DFT results

gas-phase dissociative electron attachment e⁻ + La(vinyl)Cl2 → La(vinyl)Cl⁻ (rearranged) + Cl by PBE0-D3(BJ)//ωB97X-D3(BJ) (remark: not checked against measurements) -> thermochemical onset at 0 K 4.48 eV
product complex of the gas-phase reaction CoCp2 + SiH(NH2)3 → CoHCp + Si(NH2)3(cyclo[CHCHCHCHCH]), doublet; second reactant: a molecular model of a hydride on nitride; surface modeled: silicon nitride by PW6B95-D3(BJ)//ωB97X-D3(BJ) (remark: not checked against measurements) -> relative enthalpy at 298 K (vs. separated reactants) 66.5 kJ mol⁻¹
hydrogenated amorphous silicon carbonitride (SiCN:H) with 39% H (modelled as Si36N22C28H54), reaction Si-H + HCl → Si-Cl + H2 of one molecule with one Si-H bond, at one 1.5 Å bond picked as typical, with the attacked Si bonded to 1 H, 1 N and 2 C, and the leaving H to 1 Si by r²SCAN+rVV10 (remark: not checked against measurements; the glass is a bond-switching model) -> energy of the pre-reaction complex relative to the gas-phase molecule and the bare glass -0.45 eV
amorphous 4:2:3 indium-gallium-zinc oxide, H atom (neighbours In at 1.86 Å (which has 4 O), In at 2.05 Å (5 O); nearest O at 2.52 and 2.87 Å) at an O vacancy holding one H (charge +1; as H on metal; the missing O was bonded to 3 In; nearest metals In at 2.0 Å, In at 2.2 Å, In at 2.2 Å, Ga at 3.0 Å and Zn at 3.1 Å) by LAK on r²SCAN geometries (remark: such values missed their lab check, which had only other elements; a learned potential made the glass) -> ²H C_Q 0.052 MHz, electric field gradient asymmetry parameter 0.39
CO adsorption on Ge(100)-2×1 with a single H on each atom of every dimer, associative (non-dissociative) adsorption at 0.78 nm⁻² by HSE06-D3//r²SCAN+rVV10 (remark: not checked against measurements) -> energy of adsorption, negative when adsorption is favorable -0.21 eV
loss of one H atom from adsorbed CH3OH to the Co/Si-terminated CoSi2(110) surface, leaving CH2OH* and H* by harmonic transition-state theory on rev-vdW-DF2 (remark: this method missed its lab check on barriers) -> log10 of the forward rate coefficient in s⁻¹ at 200 °C 1.2, log10 of the forward rate coefficient in s⁻¹ at 300 °C 3.0, log10 of the forward rate coefficient in s⁻¹ at 400 °C 4.3, log10(k_rev/s⁻¹) at 300 °C, per site at unit coverages 3.7, reactive sticking coefficient at 300 °C (log10) -7.8
clean Ru(0001) single-crystal surface, ordered monolayer of the phosphonic acid C8H19O3P (R-PO(OH)2 → RPO3H* + ½ H2, R = octyl), 4.54 × 10¹⁴ molecules/cm², 2 per cell by optB88-vdW on rev-vdW-DF2 geometries (remark: this kind of calculation missed its lab check; such changes were mostly too negative; noisy by about 0.05 eV) -> overlayer-induced change in work function ΔW -2.67 eV
gas-phase dissociative ionization e⁻ + Sc(SiMe3)Cl2 → Sc(SiMe3)Cl⁺ (rearranged) + Cl + 2 e⁻ by r²SCAN-D4//ωB97X-D3(BJ) (remark: not checked against measurements) -> thermochemical onset at 0 K 10.98 eV
gas-phase reaction e + AlCl(AsH3) → Al(AsH3) + Cl⁺ + 2e by r²SCAN-D4//ωB97X-D3(BJ) (remark: not checked against measurements) -> thermochemical onset at 0 K 17.94 eV
organosilicate glass (SiCOH) with CH2 as a quarter of its bridges (modelled as Si32C16O48H32), reaction Si-O + HCl → Si-Cl + H-O of one molecule with one Si-O bond, at one 1.63 Å bond picked for a low transition state, with the attacked Si bonded to 3 O and 1 C, and the leaving O to 2 Si at an angle of 130° to the bond, in the product by r²SCAN+rVV10 (remark: the glass is a bond-switching model; the attacked bond doesn't fully break) -> distance of the departing oxygen atom from the attacked silicon atom 2.04 Å, distance between the attacked Si and the Cl of the molecule 2.16 Å, internuclear distance r from the transferred H to the Cl of the attacking molecule 2.67 Å, O···H distance (leaving atom to transferred atom) 1.00 Å
surface reaction CHCHC* + O* ⟶ CCHC* + OH* on the Rh(211) slab by rev-vdW-DF2 (remark: a much lower path may exist) -> breaking C-H bond distance at the TS 1.30 Å, dTS(H-O), forming bond 1.36 Å, TS imaginary mode frequency with a frozen slab (absolute value) 1325 cm⁻¹, net adsorbate charge at the transition state from Bader analysis -1.18 e, ZPE difference between transition state and initial state -0.18 eV
amorphous LiAl (a-LiAl), structure obtained by quenching the liquid by GGA-PBEsol (remark: a learned potential made the glass) -> shortest Al–Al distance 2.52 Å, smallest distance between aluminum and lithium atoms 2.47 Å, shortest Li–Li distance 2.44 Å